Simulation summary

| Crystal | Symmetry | System | Theory | Remark | Result |
|---|---|---|---|---|---|
| 3C-silicon carbide | #216 | carbon interstitial, net spin moment: 1 μB for charge +1, 2 μB for charge 0 | HISS | a lower electronic state was found; the spin is unsure; such values missed their lab check | photoluminescence linewidth at 0 K for recombination of a valence-band hole with the defect in charge state 0 0.49 eV |
| beta-Si3N4 | P63/m | Mg on Si's site next to P on Si's site, charge 0, spin 1/2, about C1 symmetry, nucleus: N with 1 P at 1.69 Å and 2 Si at 1.78 Å, 2.9 Å from the atom with the most spin | HSE06 | - | isotropic hyperfine parameter A_iso of ¹⁴N 3.06 MHz; nitrogen-14 anisotropic hyperfine parameter (A∥ − a)/2 2.53 MHz; quadrupolar coupling constant C_Q for nitrogen-14 -2.67 MHz; EFG asymmetry parameter η 0.73; integrated spin magnetization in the atom's Voronoi volume 0.041 electrons; site-projected net spin of s character (PAW sphere) 0.002 electrons |
| the reaction MoH2Cp2* → MoHCp2* + H* on Mo(110) | - | - | harmonic transition-state theory on rev-vdW-DF2 | this method missed its lab check on barriers; an adsorbate's ring lies on the surface, and has nearly left its metal; it probably has a faster way to split | lg(k_fwd/s⁻¹) at 200 °C 12.2; lg(k_fwd/s⁻¹) at 300 °C 12.3; lg(k_fwd/s⁻¹) at 400 °C 12.5; log10 k_b (s⁻¹ per site, unit coverages) at 300 °C 10.3 |
| a-InGaZnO4 at a low density of 5.24 g/cm³ | - | Zn atom (bonded to 5 O; 3.69 Å from the defect) at an O vacancy holding one H (charge -1; as H on metal; the missing O was bonded to 2 In and 1 Zn; nearest metals In at 1.5 Å, In at 1.8 Å, Zn at 2.1 Å, Ga at 3.3 Å and Zn at 3.5 Å) | HSE06 on r2SCAN geometries | such values missed their lab check; a learned potential made the glass; it may ionize in a larger cell; metals trap two of the electrons, and in HSE06 such forms are almost never as stable as charge +1 | ⁶⁷Zn NQCC (C_Q) -28.6 MHz |
| α-PbO2-structured TiO2 with 2 Zn_Ti and 4 Ta_Ti substitutions in 12 formula units | - | most stable of the configurations tested, unstressed | LDA | the same calculation in r2SCAN+rVV10 missed its lab check; these methods wrongly put other TiO2 phases below rutile; the α-PbO2-type cell's phonons weren't tested | energy difference ΔE relative to the rutile structure -20.7 meV per formula unit |
| thermal ALD of NiAl on Al-terminated NiAl(100) from Ni(iPr-dad)2, then AlH3(N(CH3)3) | - | doses: 10 Pa for 2 s then 100 Pa for 10 s, with 5 s purges, iPr-dad: 1,4-diisopropyl-1,4-diazabutadiene | a mean-field microkinetic model on r2SCAN+rVV10//rev-vdW-DF2 (worse than guessing on published processes) | this model missed its lab check; the model has no sink for the precursor's carbon, so any that stays limits growth; the cycles deposit an excess of the co-reactant's metal, with solid AlN favoured; the co-reactant alone keeps depositing its own metal | net growth per cycle (GPC) of Al at 100 °C 1.4 atoms/nm²; net growth per cycle (GPC) of Ni at 100 °C 0.0066 atoms/nm²; net growth per cycle (GPC) of Al at 400 °C 8.3e+06 atoms/nm²; net growth per cycle (GPC) of Ni at 400 °C 0.012 atoms/nm² |
| amorphous In-Ga oxide (In:Ga = 1:2) | - | Ga atom (bonded to 4 O; 2.23 Å from the defect) at an O vacancy (charge +2; the missing O was bonded to 1 In and 2 Ga; nearest metals Ga at 2.1 Å, In at 2.1 Å, Ga at 2.2 Å, Ga at 2.6 Å and Ga at 3.4 Å) | HSE06 on r2SCAN geometries | such values missed their lab check; a learned potential made the glass | ⁷¹Ga quadrupole coupling constant (C_Q) 27.5 MHz |
| amorphous AlOF | - | ligand transfer F* + CCl4 → Cl* + CFCl3, which hands Cl to a top Al atom (originally bonded to 4 F and 2 O), 1.39 nm² cell | transition-state theory on HSE06-D3(BJ)//r2SCAN+rVV10 | r2SCAN+rVV10 missed its lab check on barriers; a higher saddle may lie on the way; one site of one small amorphous model; the starting site has a lower form | log10(rate/s⁻¹) per free site, from the gas at 1 Torr and 150 °C -8.7; log10(rate/s⁻¹) per free site, from the gas at 1 Torr and 250 °C -6.7; log10(rate/s⁻¹) per free site, from the gas at 1 Torr and 350 °C -5.4; base-10 logarithm of the forward rate constant in s⁻¹ at 150 °C, with the adsorbed state as the initial state -3.7; base-10 logarithm of the forward rate constant in s⁻¹ at 250 °C, with the adsorbed state as the initial state -0.6; base-10 logarithm of the forward rate constant in s⁻¹ at 350 °C, with the adsorbed state as the initial state 1.5 |